Simulation summary

Crystal & Space group & Method & London penetration depth without defects [nm] & Coherence length without defects in r2SCAN, with any correction for spin-orbit coupling [nm] & Product of λ and the phonons' mean square energy in r2SCAN, with any correction for spin-orbit coupling [meV²] & Logarithmic mean energy of the phonons that couple in r2SCAN, with any correction for spin-orbit coupling [meV] \\
\hline
Ti$_{4}$Al$_{2}$CO & P$\bar{3}$m1 & r2SCAN & 82 & 1551 & 414 & 27.6 \\